With HSE, we obtain for Fe5CoPd3Pt (Pmm2) a calculated bandgap energy of 0.00 eV. With HSE, we obtain for a sheet of SnInSbTe$_4$ a calculated bandgap energy of 0.61 eV. With HSE12s, we obtain for AuSbAs (P2$_1$3, No. 198) (1 GPa) a calculated bandgap energy of 0.00 eV. Calculations on Cd$_3$Sn$_3$Se$_5$Te (C2/m, No. 12) (in the Pb$_3$Sn$_3$Se$_5$Te lattice) with HSE yield a calculated bandgap energy of 0.00 eV. With HSE, we obtain for BaLaFeRuO$_6$ (P$\bar{4}$2$_1$m, No. 113) a calculated bandgap energy of 0.00 eV. With MS0, we obtain for PbSrPBr (R3m, No. 160) a calculated bandgap energy of 1.72 eV. With v2-sregTM, we obtain for HfCuZn (P-62m) a calculated bandgap energy of 0.00 eV. With DFT-LDA, we obtain for monoclinic yttrium orthoniobate (under biaxial strain of -2.25% in the (010) plane) a calculated bandgap energy of 3.54 eV. In experiments on unstrained YNbO4 (C2/c), the band gap is 4.1 eV. Calculations on Mg$_5$ZnSe$_3$Te$_3$ (P3m1, No. 156) (under biaxial strain of +1.5% in the (11$\bar{2}$0) plane) with HSE yield a calculated bandgap energy of 2.34 eV. With HSE, we obtain for AlB2N2P (Imm2) a calculated bandgap energy of 0.00 eV. Calculations on La$_2$W (I4/mmm, No. 139) with HSE yield a calculated bandgap energy of 0.00 eV. Calculations on Hf$_2$ZrSn$_2$Se$_{10}$ (P$\bar{3}$m1, No. 164) (under biaxial strain of +2% in the (0001) plane) with EV93 yield a calculated bandgap energy of 0.84 eV.